{"formula": "hydroxylated (101) face of α-cristobalite SiO₂ with 4.9 OH nm⁻² present as single silanols", "case": "band of the torsion of OH bonded to Si (mixed with the bend of MoH bonded to two N and O; the highest in wavenumber of 3 such; one mode per cell) at the reacting site after the step O-Mo(NMe2)3* → O-MoH(NMe2)2* + MeN=CH2 (earlier: Mo(NMe2)4 binds at O-H and loses NMe2 as HNMe2), supercell cross-section 1.6 nm²", "xc": "rev-vdW-DF2", "remark": "not checked against measurements; the product may have lower forms", "IR intensity per cell with the field normal to the surface [km/mol]": 8.5}
{"formula": "amorphous HfO2 with 6.7 OH per nm², then modified (added HCl: 5.0 per nm²)", "case": "recoil ejection of HfCl3 from the surface, whole HfCl₃ group kicked away from the surface along its normal, ligands shared with neighbours included, 4 Hf-O and 1 Cl-Hf surface bonds, Hf 1.85 Å below the topmost atom, 1.19 nm² slab cell at 0 K", "xc": "HSE06 on r2SCAN geometries", "remark": "not checked against measurements; a learned potential made the glass", "neutral HfCl₃ removal energy at frozen geometry [eV]": 13.72}